First-principles data

## Cu2Ba (P6/mmm, no. 191), on the lattice of BaAu2
HSEsol results
DOS within ~0.2 eV of E_F: 0.315 states/eV per atom
average Fermi velocity: 5.951 10⁵ m/s

## Ge4SSe2Te (Cmmm, no. 65)
HISS results
atomic volume: 22 Å^3/atom

## SnSc2Se4 (Fd-3m, no. 227)
GGA-PBEsol results
heat of formation: -1.3 eV atom⁻¹

## Ca6Se3Te2S (C2/m, no. 12)
r²SCAN results
remark: doubtful
CBM effective mass: 0.40 m_0

## ordered Sc0.6Al0.4N (Immm, no. 71)
r²SCAN results
direction-averaged hole mass m_h (harmonic mean): 0.421 m_0
G_Hill: 164.1 GPa
Young's modulus (Voigt–Reuss–Hill average): 398.0 GPa
Poisson's ratio (Voigt–Reuss–Hill average): 0.212
polycrystalline longitudinal sound velocity: 10.34 km s⁻¹

## InScSb2S6 (R3m, no. 160), -1.5% biaxial strain in the (0001) plane
r²SCAN+rVV10 results
atomic volume: 23 Å^3/atom

## Ga2LuN3 (Imm2, no. 44), on the lattice of LuAl2N3
HSE results
calculated energy gap: 3.1 eV

## Pt3Nb (I4/mmm, no. 139)
GGA-PBEsol results
C13: 226.6 GPa
C33: 399.1 GPa
C44: 153.9 GPa
direction-averaged Drude plasma frequency: 4.695 eV
Drude ħω_p (ab-plane component): 4.622 eV
Drude ħω_p (c-axis component): 4.836 eV

## Sn3SeS (Cmcm, no. 63)
r²SCAN results
atomic volume: 27 Å^3/atom

## GaTiSi (Cmcm, no. 63), at 9 GPa
HSE results
calculated energy gap: 0.0 eV

## Hf2AlSiGe (Imm2)
GGA-PBEsol results
DOS within ~0.2 eV of E_F: 0.374 states/eV per atom
G_Hill: 79.70 GPa
Young's modulus (Voigt–Reuss–Hill average): 200.6 GPa
Poisson's ratio (Voigt–Reuss–Hill average): 0.258
polycrystalline longitudinal sound velocity: 5.066 km s⁻¹
polycrystalline transverse sound velocity: 2.893 km s⁻¹

## WSi (P4/nmm, no. 129), +2% uniaxial strain along [100], other dimensions held
r²SCAN+SOC results
DOS within ~0.2 eV of E_F: 0.226 states/eV per atom
average Fermi velocity: 4.404 10⁵ m/s
strain energy per atom: 6.619 meV per atom
σ_uniaxial (tensile > 0): 7.480 GPa

## Ga3InP2Sb2 (Pm, no. 6), -4.5% uniaxial strain along [100], other dimensions held
HSE results
strain energy per atom: 23.10 meV per atom
σ_uniaxial (tensile > 0): -6.615 GPa

## alpha-Co (P6_3/mmc, no. 194), +2% uniaxial strain along [1-100], other dimensions held
PBEsol+DMFT results
largest long-lived d-shell local moment in the paramagnetic state: 0.683 μB
maximum instantaneous local moment of a d shell: 1.597 μB
mass enhancement factor: 2.073

## GaIn2N3 (P-3m1, no. 164), -1% biaxial strain in the (0001) plane
PET-OMat-S+D3(BJ) (machine-learned potential) results
isotropic average of the lattice thermal conductivity tensor at 300 K: 5.307 W/mK
lattice contribution to the thermal conductivity normal to the c axis at 300 K: 5.075 W/mK
κ_L along the c axis at 300 K: 5.769 W/mK
average κ_L at 300 K (isotopically pure): 5.314 W/mK

## InCaSr2O (P4/mmm, no. 123)
LAK results
remark: doubtful
DOS within ~0.2 eV of E_F: 0.431 states/eV per atom